Task: estimate the LDA result for TaWVRu in F-43m.
Answer: density of electronic states g(E) within roughly 0.2 eV on either side of the Fermi level 0.619 states/eV per atom and mean Fermi speed 3.049 10⁵ m/s

Task: estimate the PBEsol result for antifluorite Mg₂Sn (remark: doubtful).
Answer: density of electronic states g(E) within roughly 0.2 eV on either side of the Fermi level 0.081 states/eV per atom

Q: What does LDA give for RuAl in P6₃/mmc (with the lattice vectors of AgAl)?
A: The density of electronic states g(E) within roughly 0.2 eV on either side of the Fermi level is 1.121 states/eV per atom and the mean Fermi speed is 3.310 10⁵ m/s.

Q: What does r2SCAN give for B2 LuAg?
A: The density of electronic states g(E) within roughly 0.2 eV on either side of the Fermi level is 0.542 states/eV per atom, the mean Fermi speed is 6.537 10⁵ m/s, the G_Hill is 36.23 GPa, the polycrystalline Young's modulus (Hill) is 94.68 GPa, the single-crystal elastic constant C11 is 119.0 GPa and the single-crystal elastic constant C12 is 62.80 GPa.